{"formula": "HfBaS3", "sg": "C2/m, #12", "xc": "r2SCAN+rVV10", "mean Bader basin volume (Ba) [Å³]": 27.2, "mean Bader basin volume (Hf) [Å³]": 11.9, "mean Bader basin volume (S) [Å³]": 29.0}
{"formula": "Fe2Ca3Si3O12", "sg": "Ia-3d, #230", "xc": "r2SCAN+U", "mean Bader basin volume (Ca) [Å³]": 11.1, "mean Bader basin volume (Fe) [Å³]": 7.5, "mean Bader basin volume (Si) [Å³]": 2.9, "mean Bader basin volume (O) [Å³]": 13.6}
{"formula": "C3H10ClNO3", "sg": "P2_12_12_1, #19", "xc": "r2SCAN+rVV10", "mean Bader basin volume (C) [Å³]": 7.4, "mean Bader basin volume (H) [Å³]": 4.0, "mean Bader basin volume (O) [Å³]": 18.7, "mean Bader basin volume (N) [Å³]": 12.6, "mean Bader basin volume (Cl) [Å³]": 33.6}
{"formula": "GaPt3Fe", "sg": "C2/c, #15", "xc": "r²SCAN", "mean Bader basin volume (Fe) [Å³]": 9.7, "mean Bader basin volume (Pt) [Å³]": 17.6, "mean Bader basin volume (Ga) [Å³]": 10.4}
{"formula": "Ta2K3S11", "sg": "C2/c, #15", "xc": "r2SCAN+rVV10", "mean Bader basin volume (K) [Å³]": 21.5, "mean Bader basin volume (Ta) [Å³]": 12.1, "mean Bader basin volume (S) [Å³]": 28.9}
{"formula": "Fe3(PO4)2·4H2O", "sg": "P21/c", "xc": "r2SCAN+U", "mean Bader basin volume (Fe) [Å³]": 10.1, "mean Bader basin volume (H) [Å³]": 1.5, "mean Bader basin volume (P) [Å³]": 2.8, "mean Bader basin volume (O) [Å³]": 14.7}
{"formula": "VCrMnS4", "sg": "Cm, #8", "xc": "r²SCAN", "mean Bader basin volume (Mn) [Å³]": 10.0, "mean Bader basin volume (Cr) [Å³]": 9.6, "mean Bader basin volume (V) [Å³]": 10.2, "mean Bader basin volume (S) [Å³]": 22.2}
{"formula": "C12H10MgO5S", "sg": "C2/c, #15", "xc": "r2SCAN+rVV10", "mean Bader basin volume (Mg) [Å³]": 4.9, "mean Bader basin volume (H) [Å³]": 5.6, "mean Bader basin volume (C) [Å³]": 11.1, "mean Bader basin volume (O) [Å³]": 17.0, "mean Bader basin volume (S) [Å³]": 7.0}